Calculated properties

Crystal; Symmetry; System; Method; Remark; Surface formation energy [J/m^2]
Ge3SSeTe; Cm; (010) surface, 10.0 Å film; PBEsol; doubtful: it includes the strain energy of another functional's geometry; 0.33